Compound; Symmetry; Case; Functional; Shear elastic modulus [GPa]; Young's modulus E [GPa]
Ti5Nb4Ga; R-3m; -; DFT-PBE; 27; 77
GdAg2; I4/mmm; -; DFT-PBE; 26; 68
K2Mg2(CO3)3; P63/mmc; -; r²SCAN+rVV10; 25; 68
BeTi2O3; Amm2; spin-unpolarized; r²SCAN+U; 90.3; 237
Cs2UO4; I4/mmm; -; DFT (r2SCAN); 24; 63
MgBeO2; P3121; -; DFT (r2SCAN); 82.4; 213
BaAl2O(BO3)2; Cm; -; DFT (r2SCAN); 23; 60
gamma-UO2(OH)2; -; -; r²SCAN+rVV10; 13; 34
V3RhB4; Pmmm; -; DFT-PBE; 158.1; 396
EuRh4SbAs2; P4/mmm; -; DFT (r2SCAN); 45; 118
L1₁-ordered PtCu; -; -; DFT (r2SCAN); 82; 218
Lu2ReO5; I4/m; -; DFT (r2SCAN); 67; 179
C20Sb3O2F5; P1; -; r²SCAN+rVV10; 61; 148
MgSiO2(OH)2; P21/c; -; r²SCAN+rVV10; 137; 334
YNiIn; P-62m; -; DFT (r2SCAN); 33; 88
KNi2AlO6; Cmcm; -; r²SCAN+rVV10; 42; 107